Simulation summary

r2SCAN meta-GGA predicts that Mg$_{2}$S$_{3}$Zn [Cmc2$_{1}$] has a DOS effective mass of electrons m$_{de}$ of 0.26 m_e, a hole density-of-states effective mass of 1.85 m_e, a minimum interband spacing to the next-higher band over near-edge electron states of 0.97 eV, a m*$_{e}$ along the lightest axis of 0.25 m_e, a m*$_{e}$ along the heaviest axis of 0.27 m_e and an energy separation between the CBM and the opposite-spin conduction band edge of 0.00 eV.
PBE0 gives Ca$_{7}$GaLiMg$_{15}$O$_{24}$ [P3m1] a density of 3.62 g/cc and an energy above the lowest-energy combination of other phases of 97 meV atom⁻¹.
r2SCAN+rVV10 gives Pt$_{3}$Te$_{7}$ [P$\bar{3}$] a calculated bandgap of 0.0 eV.
HSE06 hybrid DFT gives PdHf7O16 [P1] a calculated bandgap of 2.9 eV.
r2SCAN meta-GGA predicts that MgSiSm [P$\bar{6}$2m] (remark: 4f moments left out) has a maximum local moment m$_{max}$ of 0.24 Bohr magnetons, a J$_{s}$ of 0.15 T and a magnitude of the spin polarization at the Fermi level of 19 %.
r2SCAN meta-GGA gives Al$_{3}$BC [Pnma] a V/N of 12 A^3/atom.
r2SCAN+rVV10 gives AlAsCs$_{2}$LiP [C2/m] a shear modulus of 18 GPa and a modulus of elasticity of 43 GPa.
HSE06 hybrid DFT gives cation-ordered rock-salt Li$_{3}$NbO$_{4}$ a calculated minimum vertical gap between the valence and conduction bands of 5.65 eV, a calculated band gap including spin-orbit coupling of 5.64 eV, a density of 4.00 g/cc and an energy above the lowest-energy combination of other phases of -31 meV atom⁻¹.
RPBE predicts that the (100) surface of Ni2Ge2P [P21/m] (slab: large) has a ΔE_C (RPBE) of 3.16 eV, a RPBE-calculated adsorption energy E$_{ads}$ for CH$_{3}$ of 0.70 eV and a difference in adsorption energy (C minus CH$_{3}$) calculated with the RPBE functional of 2.46 eV.
the study of a defect in HSE06 (with r2SCAN+rVV10's lattice and size correction) predicts that a V$_{\mathrm{I}}$ center in Cu$_{2}$HfI$_{6}$ [Pc] has a donor ionisation energy E$_{C}$ − E$_{D}$ calculated with HSE06 of 0.61 eV, a HSE06 acceptor ionisation energy of the defect, measured from the top of the valence band of 2.48 eV and a HSE06 trap depth of the deepest defect level, relative to the nearest band edge of 0.61 eV.
r2SCAN meta-GGA gives F$_{2}$O$_{4}$SbTa [C2/m] a magnetic moment per atom of 0.0 μB per atom.
r2SCAN meta-GGA gives the AlBeF$_{5}$(102) surface [Pnma] a γ$_{surf}$ of 0.8 J m⁻².
r2SCAN meta-GGA predicts that La$_{4}$O$_{36}$Ta$_{11}$V [P1] (element: O) has a surface V_O formation energy of 1.65 eV.
r2SCAN meta-GGA gives AsLaP$_{4}$ [P2$_{1}$/m] a calculated bandgap of 0.3 eV.
HSE06 hybrid DFT gives Hf2N2Te [Immm] a calculated minimum vertical gap between the valence and conduction bands of 1.65 eV and a calculated band gap including spin-orbit coupling of 1.55 eV.
r2SCAN meta-GGA predicts that CoOs4Ir4Au [P-3m1] has a V/N of 14 A^3/atom.
HSE06 hybrid DFT predicts that 9R-BaO$_{3}$Si has a calculated bandgap of 5.3 eV.
RPBE predicts that the AlPd$_{5}$Si(001) surface [P4/mmm] (remark: on the PdAl side of (001), nearest to Al and Pd) has a RPBE energy barrier for dissociative chemisorption of CO$_{2}$(g) of 0.88 eV, a RPBE energy of the CO$_{2}$ dissociation transition state relative to the gas-phase molecule and clean surface of 0.88 eV and a RPBE dissociative adsorption energy of CO$_{2}$ (adjacent fragments) of 0.47 eV.
HSE06 hybrid DFT gives F$_{12}$KrNb$_{2}$ [P$\bar{1}$] a calculated minimum vertical gap between the valence and conduction bands of 5.59 eV.
r2SCAN meta-GGA predicts that O$_{9}$Ti$_{5}$ [Cm] has a bulk elastic modulus of 191 GPa.
r2SCAN meta-GGA predicts that Ba$_{2}$Ca$_{2}$Cl$_{4}$FH$_{7}$Sr$_{2}$ [Pmm2] has a V/N of 19 A^3/atom.
r2SCAN+U+rVV10 gives Al$_{2}$Cs$_{2}$Mn$_{2}$Ni$_{5}$O$_{14}$ [P$\bar{1}$] a density of 4.86 g/cc and an energy above the lowest-energy combination of other phases of 79 meV atom⁻¹.
r2SCAN meta-GGA predicts that the Fe$_{9}$Zn(001) surface [P4/mmm] has a γ$_{surf}$ of 1.7 J m⁻².
r2SCAN+rVV10 gives Cs2HgSnTe4 [I-42m] a bulk elastic modulus of 19 GPa.